Q: What does r²SCAN+rVV10 give for Fm-3m Au(111) on P42/mnm SnO2(110), fit 4?
A: The shortest distance across is 2.16 Å and the interface dipole is -0.894 eV.

Task: estimate the r²SCAN+rVV10 result for Nb$_3$Te$_4$ (10-10) (P6$_3$/m) grown on AgInS$_2$ (101) (I-42d).
Answer: shortest distance across 2.43 Å and interface dipole -1.91 eV

Task: estimate the r²SCAN+rVV10 result for NbAs$_2$ (20-1) (C2/m) grown on CdSiAs$_2$ (110) (I-42d).
Answer: shortest distance across 2.51 Å and interface dipole 0.649 eV

Q: What does r²SCAN+rVV10 give for NiSi$_2$ (111) (Fm-3m) grown on AlInP$_2$ (112) (P-4m2) [zincblende (110)]?
A: The shortest distance across is 2.26 Å and the interface dipole is -0.0354 eV.